Computed values

ZrB12 (space group Fm-3m, #225), r2SCAN lattice parameters and atomic positions / PBEsol + Boltzmann transport with a constant mean free path (remark: not checked against measurements) / relative resistivity change in a transverse magnetic field (orbital effect, averaged over three axes, B times mean free path of 100 T nm): 0.27 % / relative resistivity change in a transverse magnetic field (orbital effect, averaged over three axes, B times mean free path of 1000 T nm): 12 % / longitudinal orbital MR (three-axis average, field × mean free path = 100 T nm): 0.13 % / longitudinal orbital MR (three-axis average, field × mean free path = 1000 T nm): 5.2 %
FeB-type YPt (space group Pnma), r2SCAN structure, axes b < c < a / LAK + Boltzmann transport with a constant mean free path (remark: not checked against measurements) / relative resistivity change in a transverse magnetic field (orbital effect, averaged over three axes, B times mean free path of 100 T nm): 1.8 % / relative resistivity change in a transverse magnetic field (orbital effect, averaged over three axes, B times mean free path of 1000 T nm): 53 % / longitudinal orbital MR (three-axis average, field × mean free path = 100 T nm): 1.1 % / longitudinal orbital MR (three-axis average, field × mean free path = 1000 T nm): 21 %
TaRhTe4 (space group Pmn21, #31), structure optimized with r2SCAN, axes chosen so that c > b > a / r2SCAN + Boltzmann transport with a constant mean free path (remark: not checked against measurements; without dispersion, so weakly bound layers or chains may lie too far apart; its Fermi surface is small, so slight doping could change this greatly) / relative resistivity change in a transverse magnetic field (orbital effect, averaged over three axes, B times mean free path of 100 T nm): 4.5 % / relative resistivity change in a transverse magnetic field (orbital effect, averaged over three axes, B times mean free path of 1000 T nm): 180 % / longitudinal orbital MR (three-axis average, field × mean free path = 100 T nm): 0.99 % / longitudinal orbital MR (three-axis average, field × mean free path = 1000 T nm): 7.0 %
Nb2CP MAX phase, r2SCAN lattice parameters and atomic positions / PBEsol + Boltzmann transport with a constant mean free path (remark: not checked against measurements) / relative resistivity change in a transverse magnetic field (orbital effect, averaged over three axes, B times mean free path of 100 T nm): 1.1 % / relative resistivity change in a transverse magnetic field (orbital effect, averaged over three axes, B times mean free path of 1000 T nm): 31 % / longitudinal orbital MR (three-axis average, field × mean free path = 100 T nm): 0.45 % / longitudinal orbital MR (three-axis average, field × mean free path = 1000 T nm): 13 %